Calculated properties

With r2SCAN+rVV10, we obtain for the tetragonal (P42/nmc) phase of Hf0.5Zr0.5O2 with cation-site Ga on 3.12% of cation sites and anion-site F on 1.56% of anion sites (stress-free, one quasi-random Zr16Hf15GaO63F cell) (remark: not checked against measurements) a mean electronic dielectric constant of 4.87.
With PBEsol, we obtain for Zn,W-codoped polar orthorhombic ZrO2 (Pca2₁) with 6.25% Zn and 6.25% W on the cation sites (stress-free, one quasi-random Zr28Zn2W2O64 cell) (remark: not checked against measurements) a mean electronic dielectric constant of 5.65.
With HSE06, we obtain for Sc,V-codoped polar orthorhombic Hf0.5Zr0.5O2 (Pca2₁) with 9.38% Sc and 9.38% V on the cation sites (stress-free, one quasi-random Hf13Zr13Sc3V3O64 cell) (remark: not checked against measurements) a mean electronic dielectric constant of 4.67.
Calculations on Y,V-codoped polar orthorhombic ZrO2 (Pca2₁) with 6.25% Y and 6.25% V on the cation sites (stress-free, one quasi-random Zr28Y2V2O64 cell) with r2SCAN+rVV10 (remark: not checked against measurements) yield a mean electronic dielectric constant of 5.15.